Simulation summary

amorphous mixed oxide of indium, gallium and zinc in the atomic proportions 5:1:3, O atom (bonded to 4 In and 1 Zn; 3.39 Å from the defect) at interstitial H (charge -1; as a hydroxyl; nearest metals Zn at 2.3 Å, Zn at 2.4 Å, In at 2.5 Å, Zn at 2.7 Å and Ga at 2.8 Å); HSE06 on r2SCAN geometries (remark: such values missed their lab check; a learned potential made the glass; the structure isn't a minimum in HSE06; it may ionize in a larger cell; metals trap two of the electrons, and in HSE06 such forms are almost never as stable as charge +1; includes a lasting rearrangement of the glass); ¹⁷O quadrupole coupling constant (C_Q): -1.25 MHz
elementary step H₂O* + Cl* ⟶ HCl* + OH* on Cl-precovered Mo(110) at 5.3 Cl per nm², surface cell area 1.12 nm²; r2SCAN+rVV10//rev-vdW-DF2 (remark: not checked against measurements; the layer rearranges into a higher form than its reference, and a lower one may exist; an adsorbed state may be short-lived); reaction energy relative to isolated adsorbed species, without coadsorbate interactions: 0.89 eV
aqueous conversion of [Fe(C4H5NO4)(H2O)3]⁺ (distorted octahedral, sextet, ligand bound by 1 amine N and 2 carboxyl O) to [Fe(C4H6NO4)(OH)(H2O)2]⁺ (octahedral, sextet, ligand bound by 1 amine N and 2 carboxyl O, protonated at carboxyl O), balanced by liquid water; ligand, in any protonation state: iminodiacetate; LC-ωPBE-D3(BJ)/SMD//B3LYP-D4 with no outer waters (remark: not checked against measurements); change in standard Gibbs free energy at 25 °C: 19.6 kJ/mol
amorphous SiO2 of low density, reaction Si-O + HCl → Si-Cl + H-O of one molecule with one Si-O bond, at one 1.62 Å bond picked as typical, with the attacked Si bonded to 4 O, and the leaving O to 2 Si at an angle of 129° to the bond; rev-vdW-DF2 on r2SCAN+rVV10 geometries (remark: the same calculation in r2SCAN+rVV10 missed its lab check on reaction energies; the glass is a bond-switching model); reaction energy ΔE referenced to the isolated molecule and the bare glass, negative if favorable: 0.95 eV
4H-SiC in P63mc, Al on Si's site next to a vacancy of Si, on the hexagonal site of Si and the quasi-cubic site of Si, net spin 2 μB at charge -1 and 3 μB at charge -2; DD-r2SCAN (remark: the same atoms are lower as another defect; the spin is unsure; may be a broken-symmetry spin state; the pair isn't bound at some charges; such values missed their lab check); emission linewidth at 0 K for electron capture by the -1 charge state: 0.33 eV; emission bandwidth at 0 K for hole capture by a center of charge -2: 0.33 eV
CH₃CH₂CH_ads → CH₃CH₂C_ads + H_ads on silicon-terminated Mo₅Si₃(110); harmonic transition-state theory on RPBE//rev-vdW-DF2; log10 k_fwd (s⁻¹) at 200 °C: 7.4; log10 k_fwd (s⁻¹) at 300 °C: 8.4; log10 k_fwd (s⁻¹) at 400 °C: 9.1; log10 k_b (s⁻¹ per site, unit coverages) at 300 °C: 6.4
SiHCl₃* → SiHCl₂* + Cl* over Ni-terminated δ-Ni₂Si(100) (axes b < a < c) in the presence of 13.4 Si per nm², surface cell area 1.05 nm²; r2SCAN+rVV10//rev-vdW-DF2 (remark: the same calculation in rev-vdW-DF2 missed its lab check on clean surfaces' barriers; the surface itself rearranges); E_a,rev (from separately adsorbed products): 2.39 eV
CHCCHCHCO* dissociation into CHCHCCH* and CO* on Pt(111); RPBE//rev-vdW-DF2; forward barrier E_a,fwd, referenced to the adsorbed reactant: 0.63 eV
diffusion of the interstitial F in bulk tetragonal MoSi2; PBEsol (remark: the same calculation in r2SCAN missed its lab check); migration energy barrier: 0.24 eV
near-interface O vacancy in the nitrided SiO₂/4H-SiC system on the polar (0001) and (000-1) faces, 5.6 Å into the amorphous SiO2 from interface 1, the Si face, (0001), of 4H-SiC against nitrided SiO2, total charge 0, reaction: Si-Si + HF → Si-F + H-Si; HISS + transition-state theory with a kT/h prefactor (remark: one path at one site in one model; an end point may not be fully relaxed; may include a change elsewhere in the stack; more than one step, with one saddle converged; not checked against measurements); log10(k_f/s⁻¹) with zero-point energy correction at 125 °C: -6.0; log10(k_f/s⁻¹) with zero-point energy correction at 400 °C: 1.9; log10(k_rev/s⁻¹) with zero-point energy correction at 125 °C: -42.0; log10(k_rev/s⁻¹) with zero-point energy correction at 400 °C: -19.3
diffusion of the pair of substitutional Mg and a vacancy on Al sites along the coincidence interface of Al3Sc(111) with O-terminated α-quartz SiO2(0001), 3:4 heterointerface supercell, azimuthal angle 30°, misfit strain of 1.7% and 1.7% accommodated in SiO₂; r2SCAN (remark: this method missed its lab check; an idealized interface; a lower structure may exist); migration energy along [101̄]: 2.79 eV; migration energy along [1̄21̄]: 2.79 eV; lowest-direction migration energy relative to bulk: 1.70 eV; migration barrier in the easiest direction minus the bulk's, plus the segregation energy: -1.41 eV
the reaction Si(CH3)2(OC(CF3)(CHC(CF3)(O)))* → Si(CH3)(OC(CF3)(CHC(CF3)(O)))* + CH3* on Cu(111); RPBE//rev-vdW-DF2; forward barrier E_a,fwd, referenced to the adsorbed reactant: 1.19 eV
Al3Sc in Pm-3m, L12 structure, in compression along [110], other stresses relaxed; r2SCAN (remark: not checked against measurements; approximate; only a few wavevectors were tested); Cauchy stress at the first lattice instability (soft-phonon type): 72.3 GPa; compressive strain (L_0 − L)/L_0 at the first loss of stability: 17.2 %
cross-layer V_S–Se_S complex in freestanding single-layer 2H-MoS₂; r2SCAN+rVV10 (remark: a lower bound, as the guest's own compounds aren't counted; not checked against measurements); neutral-state formation energy at Mo-rich chemical potentials, with solid selenium as the Se source: 0.63 eV; neutral-state formation energy at S-rich chemical potentials, with solid selenium as the Se source: 3.41 eV
RhSi in Pnma, dissolved Sc, rich limits set by the pure elements or spontaneous vacancies, ignoring other compounds; PBEsol on r2SCAN geometries (remark: the same calculation in r2SCAN missed its lab check; this route is in doubt); equilibrium E_a for Rh-vacancy-assisted diffusion from the ground-state site, Rh-rich: 7.42 eV; activation energy for Rh-vacancy-mediated diffusion at equilibrium under Si-rich conditions, referenced to the most stable site: 3.73 eV
Nb diffusion along the Σ7 (21-30)[0001] symmetric tilt grain boundary in hcp Ru; r2SCAN (remark: this method missed its lab check); E(substitutional Nb) − E(most stable Nb state there): 0.00 eV; energy of the Nb_Ru–V_Ru pair relative to the most stable Nb state there: 1.25 eV; relative energy of the Nb interstitial or interstitialcy, referenced to the most stable Nb state there: 1.10 eV